DFT results

At the HISS level, substitutional O on the F site in a sheet of CuF3 (copper(III) fluoride) (1-in-24 replacement) shows a theoretical widest gap near the Fermi level of 4.076 eV, a theoretical gap between filled and empty levels of 4.076 eV, a net spin moment of the cell of 17 μB and a largest spin moment on one atom of 1.354 μB. According to optPBE-vdW, a slab cut parallel to the (100) plane of Mg4CuZn (approx. thickness 13 Å, In instead of the outermost Mg) has a work function of 4.29 eV.